First-principles data

We ran r²SCAN on a dilute Se solute in LaRhSn2 (space group Cmcm) (remark: it replaces Sn) and found that its dissolution enthalpy under solute-saturated conditions is 1.67 eV and its solute misfit volume is -3.0 Å³ per solute atom. We ran r2SCAN with HSE06 band edges on the Zr_La defect in Zr3La4O12 (space group P1, #1) (site at 0.56 0.09 0.26, multiplicity 1, Wyckoff letter a) and found that its number of unpaired electrons per defect of charge +1 is 0.00, its number of unpaired electrons per defect of charge 0 is 1 and its number of unpaired electrons per defect of charge -1 is 0.00. We ran PBE0 on V_O-F_O in theta-Al2O3 and found that its association energy for (F_O–V_O)^••• formed from F_O^• + V_O^•• (energy cost of separating the pair) is -0.73 eV, its association energy for (F_O–V_O)^• formed from F_O^• + V_O^× (energy cost of separating the pair) is 0.25 eV, its association energy for (F_O–V_O)^× formed from F_O^× + V_O^× (energy cost of separating the pair) is 0.82 eV and its association energy for (F_O–V_O)′ formed from F_O′ + V_O^× (energy cost of separating the pair) is 0.73 eV. When the (100) face of Ni2SiO4 olivine (Ni-terminated, with 2 O beneath, from the bulk band edges) is calculated with r2SCAN+U, the E_vac − E_CBM is 1.84 eV.